Compound; Symmetry; Case; Method; Remark; Result
alpha-tin(II) oxide; P4/nmm, #129; sheet, 5L; PBE+D3(BJ); -; "mean NN distance 2.236 Å; distance between the outermost atomic planes 21.42 Å; average spacing between adjacent layers 4.770 Å"
niobium(III) nitride; -; (11-20) film, thickness of about 9 Å, with substitution of the outermost Nb by Ta; DFT-LDA; -; "mean NN distance 2.128 Å; distance between the outermost atomic planes 7.109 Å; substituent–host nearest-neighbor distance in the film 2.029 Å"
PbSnTe2; C2/m, #12; (010) face, 4.6-Å-thick slab; DFT (PBE); -; "mean NN distance 3.004 Å; slab thickness between the outermost nuclei 2.369 Å; shortest interatomic distance 2.967 Å"
magnesium metagermanate ilmenite; -; (0001) face, 9.3-Å-thick slab; DFT (PBE); -; "mean NN distance 1.915 Å; slab thickness between the outermost nuclei 7.437 Å; shortest interatomic distance 1.863 Å"
Al3PAs2; P3m1, #156; (11-20) face, 9.9-Å-thick slab; r2SCAN meta-GGA; -; "mean NN distance 2.388 Å; slab thickness between the outermost nuclei 8.462 Å; shortest interatomic distance 2.310 Å"
NbTaSi2; Amm2; (010) surface, 8.2 Å film; DFT (PBE); -; "mean NN distance 2.601 Å; slab thickness between the outermost nuclei 6.405 Å; shortest interatomic distance 2.545 Å"
TiGeSi; Fdd2, #43; (010) face, 6.5-Å-thick slab; DFT (PBEsol); -; "mean NN distance 2.591 Å; slab thickness between the outermost nuclei 4.542 Å; shortest interatomic distance 2.557 Å"
B1 barium monosulfide; -; (110) face, 9.1-Å-thick slab; DFT (PBEsol); -; "mean NN distance 3.010 Å; slab thickness between the outermost nuclei 6.497 Å; shortest interatomic distance 3.002 Å"
rock salt silver monochloride; Fm-3m, #225; (110) face, 9.6-Å-thick slab; DFT (PBEsol); -; "mean NN distance 2.657 Å; slab thickness between the outermost nuclei 7.743 Å; shortest interatomic distance 2.611 Å"
HfTi3N2; Amm2, #38; (010) face, 10.4-Å-thick slab; DFT (PBEsol); -; "mean NN distance 2.064 Å; slab thickness between the outermost nuclei 9.457 Å; shortest interatomic distance 1.994 Å"
Fe3Co2Ni; Cmmm, #65; (100) face, 5.7-Å-thick slab; DFT (PBEsol); -; "mean NN distance 2.406 Å; slab thickness between the outermost nuclei 3.908 Å; shortest interatomic distance 2.377 Å"
CdZnS2; P3m1, #156; (11-20) face, 5.9-Å-thick slab; DFT (PBEsol); -; "mean NN distance 2.324 Å; slab thickness between the outermost nuclei 4.389 Å; shortest interatomic distance 2.241 Å"
dilithium cuprate; Immm, #71; (010) face, 5.5-Å-thick slab; DFT (PBEsol); -; "mean NN distance 1.904 Å; slab thickness between the outermost nuclei 3.814 Å; shortest interatomic distance 1.874 Å"
IrCoAl2; P4/mmm, #123; (110) face, 4.1-Å-thick slab; DFT (PBEsol); -; "mean NN distance 2.460 Å; slab thickness between the outermost nuclei 2.359 Å; shortest interatomic distance 2.441 Å"
HgZnF4; Cmmm, #65; (100) face, 7.0-Å-thick slab; DFT-LDA; -; "mean NN distance 2.059 Å; slab thickness between the outermost nuclei 6.293 Å; shortest interatomic distance 1.933 Å"
lutetium monosulfide; P63/mmc, #194; (10-10) face, 15.7-Å-thick slab; DFT (PBEsol); -; "mean NN distance 2.662 Å; slab thickness between the outermost nuclei 14.50 Å; shortest interatomic distance 2.619 Å"
AgCuSn; I4/mmm, #139; (001) face, 12.6-Å-thick slab; r2SCAN meta-GGA; -; "mean NN distance 2.704 Å; slab thickness between the outermost nuclei 9.981 Å; shortest interatomic distance 2.674 Å"
anti-litharge copper monoiodide; -; sheet, 3L; r²SCAN+D3(BJ); -; "mean NN distance 2.641 Å; distance between the outermost atomic planes 16.19 Å; average spacing between adjacent layers 6.391 Å"
BaGa2As2; P21/c, #14; (010) face, 5.1-Å-thick slab; DFT (PBE); -; "mean NN distance 2.596 Å; slab thickness between the outermost nuclei 3.201 Å; shortest interatomic distance 2.395 Å"
CoNiSi2; Pmn21, #31; (100) face, 9.5-Å-thick slab; DFT (PBE); -; "mean NN distance 2.248 Å; slab thickness between the outermost nuclei 7.738 Å; shortest interatomic distance 2.198 Å"
Sc3In2N5; I4/mmm, #139; (110) face, 9.1-Å-thick slab; DFT (PBEsol); -; "mean NN distance 2.206 Å; slab thickness between the outermost nuclei 6.984 Å; shortest interatomic distance 2.146 Å"
yttrium monochloride; R-3m, #166; sheet, 3L; PBE+D3(BJ); -; "mean NN distance 2.762 Å; distance between the outermost atomic planes 25.06 Å; average spacing between adjacent layers 9.351 Å"
LaAu3; -; (0001) film, thickness of about 7 Å, with substitution of the outermost La by Li; DFT (PBEsol); -; "mean NN distance 2.826 Å; distance between the outermost atomic planes 4.467 Å; substituent–host nearest-neighbor distance in the film 2.766 Å"
Li2CuGe; F-43m, #216; (110) face, 4.2-Å-thick slab; DFT (PBE); -; "mean NN distance 2.448 Å; slab thickness between the outermost nuclei 2.662 Å; shortest interatomic distance 2.353 Å"
CrNiTe2; P-3m1, #164; (11-20) face, 4.0-Å-thick slab; DFT (PBE); doubtful; "mean NN distance 2.598 Å; slab thickness between the outermost nuclei 2.658 Å; shortest interatomic distance 2.577 Å"
TiPdZn2; P4/mmm, #123; (110) face, 6.4-Å-thick slab; DFT (PBEsol); -; "mean NN distance 2.577 Å; slab thickness between the outermost nuclei 4.386 Å; shortest interatomic distance 2.531 Å"
W4Se7S; R3m, #160; sheet, 1L nanosheet; r²SCAN+D3(BJ); -; "mean NN distance 2.488 Å; distance between the outermost atomic planes 3.377 Å; unit-cell parameter a 6.570 Å"
1T-stannic selenide; P-3m1, #164; sheet, 1L nanosheet; PBE+D3(BJ); -; "mean NN distance 2.728 Å; distance between the outermost atomic planes 3.206 Å; unit-cell parameter a 3.824 Å"
tetragonal zirconium(IV) oxide; -; (100) face, 3.6-Å-thick slab; DFT (PBEsol); -; "mean NN distance 1.980 Å; slab thickness between the outermost nuclei 1.884 Å; shortest interatomic distance 1.980 Å"
Cd2SeTe; P3m1, #156; (11-20) face, 6.7-Å-thick slab; DFT (PBEsol); -; "mean NN distance 2.631 Å; slab thickness between the outermost nuclei 4.985 Å; shortest interatomic distance 2.562 Å"
CuAl; P4/mmm, #123; (110) face, 10.3-Å-thick slab; DFT (PBE); -; "mean NN distance 2.597 Å; slab thickness between the outermost nuclei 8.180 Å; shortest interatomic distance 2.549 Å"
LiPdAgIn; F-43m, #216; (110) face, 4.5-Å-thick slab; DFT (PBEsol); -; "mean NN distance 2.706 Å; slab thickness between the outermost nuclei 2.622 Å; shortest interatomic distance 2.641 Å"